Calculated properties

Task: estimate the r²SCAN result for the yttrium titanium boride YTiB4 [P6/mmm].
Answer: volumetric mass density 4.90 g/cm³, energy relative to the most stable decomposition products 28 meV atom⁻¹, crystal binding energy relative to isolated atoms 6.44 eV atom⁻¹ and DOS(EF) 0.24 per eV per atom

Task: estimate the r²SCAN result for the titanium tantalum hydride TiTaH3 [Cmmm].
Answer: volumetric mass density 9.07 g/cm³, energy relative to the most stable decomposition products 74 meV atom⁻¹, crystal binding energy relative to isolated atoms 4.27 eV atom⁻¹ and DOS(EF) 0.19 per eV per atom

Q: What does r2SCAN+rVV10 give for SrNb2O6 [Pbcn]?
A: The volumetric mass density is 5.14 g/cm³, the energy relative to the most stable decomposition products is 15 meV atom⁻¹ and the crystal binding energy relative to isolated atoms is 6.78 eV atom⁻¹.
In experiments on SrNb2O6 (P21/c), the density is 5.174 g/cm³ (from XRD lattice parameters).

Task: estimate the r2SCAN+rVV10 result for the rubidium silver cadmium sulfide RbAgCdS2 [P21/c].
Answer: volumetric mass density 5.04 g/cm³, energy relative to the most stable decomposition products 14 meV atom⁻¹ and crystal binding energy relative to isolated atoms 3.10 eV atom⁻¹